Computed values

We ran r2SCAN on r2SCAN+rVV10 geometries on a slab model of the orthorhombic Pca21 ZrO2 (011) surface (free-standing, 8 cation layers) (c as the polar axis, O exchanged for F on the negative surface and F⁻ adsorbed on the positive surface, 3 of each per 1×2 cell of area 76 Å²) (remark: not checked against measurements; includes the effect of the field from its faces' net charge; it may have no barrier to the lower form; rough, as the bare film leaves this phase; only metastable) and found that its energy change from the bare film (per pair of charges put on the faces, taking up HF and giving off H2O, negative if favorable) is -2.043 eV.
When an unsupported (112) nanosheet comprising 8 cationic layers of t-Hf0.5Zr0.5O2 (P42/nmc) (Miller indices referred to a 3.6 × 3.6 × 5.2 Å cell, alternating Hf and Zr planes, 1 H2O adsorbed per 37 Å² cell on each surface) is calculated with one-shot HSE06 on r2SCAN+rVV10 orbitals and geometries (remark: the same calculation in r2SCAN+rVV10 missed its lab check; it may have no barrier to the lower form; rough, as the bare film leaves this phase; only metastable), the energy change from the bare film (per H2O taken up, negative if favorable) is -1.868 eV.